Calculated properties

crystal; space group; system; method; remark; E_form [eV]
MgYPd5P2; P4/mmm; neutral Pd vacancy (14-fold site), 36-atom cell, from the pure elements; HSE06 hybrid DFT; doubtful: it includes the strain energy of another functional's geometry; 2.06
Mg3CdSn2O8; C2/m; neutral vacant O site (VO) (next to 1 Cd, 1 Mg and 2 Sn), 28-atom cell, from the pure elements; r2SCAN meta-GGA; -; 4.76
Cd4Hg3Te7; Imm2; neutral interstitial Cd (Cd_i), 28-atom cell, from the pure elements; HSE06 hybrid DFT; doubtful: it includes the strain energy of another functional's geometry; 1.21
MoPt3; P4/mmm; neutral Pt-on-Mo antisite (PtMo), 36-atom cell, Mo-rich; HSE06 hybrid DFT; doubtful: it includes the strain energy of another functional's geometry; 0.90
NbW5Mo2; C2/m; neutral vacant W site (VW) (next to 2 Mo, 1 Nb and 5 W), 24-atom cell, from the pure elements; HSE06 hybrid DFT; doubtful: it includes the strain energy of another functional's geometry; 4.65
Ta2W2S3Se5; P3m1; neutral Se-on-W antisite (SeW) (site 1 of 2), 48-atom cell, from the pure elements; rVV10; -; 4.46
MnCo5Al4; P4/mmm; neutral C interstitial (C_i), 40-atom cell, from the pure elements; DFT (PBEsol); -; 1.50
Mg3Y3AuAgCu; P3; neutral Cu-on-Mg antisite (CuMg), 27-atom cell, from the pure elements; r2SCAN meta-GGA; -; 0.46
K2PbSSe; P-1; neutral S vacancy, 30-atom cell, from the pure elements; DFT (PBEsol); doubtful: it relaxed to a cell whose proportions differ from the given one's by over 8%; 2.20
Hf2Pd; Fd-3m; neutral Pd vacancy, 24-atom cell, Pd-rich; HSE06 hybrid DFT; doubtful: it includes the strain energy of another functional's geometry; 3.62
Mn5Co3; Cmmm; neutral Mn-on-Co antisite (MnCo) (next to 2 Co and 10 Mn), 32-atom cell, Mn-rich; DFT (PBEsol); doubtful: the cells may be in different spin or electronic states, so their differences needn't come from the stated change; 0.01
TiNbZn4; F-43m; neutral vacant Zn site (VZn), 24-atom cell, from the pure elements; PET-MAD-S 1.6 (machine-learned potential); -; 1.77
Zr2MoB6; P6/mmm; neutral vacant Zr site (VZr), 27-atom cell, from the pure elements; LAK; doubtful: it includes the strain energy of another functional's geometry; 3.22
In3GaAl4N8; P-4; neutral vacant N site (VN) (next to 2 Al, 1 Ga and 1 In), 32-atom cell, from the pure elements; DFT (PBEsol); -; 3.62
PdUSb2; P4/nmm; neutral U-on-Pd antisite, 32-atom supercell, elemental reference states; DFT (PBEsol); -; 2.10
Ti5Pt3; P-4m2; neutral vacant Ti site (VTi) (6-fold site), 32-atom cell, Pt-rich; PET-OMat-S (machine-learned potential); -; 1.45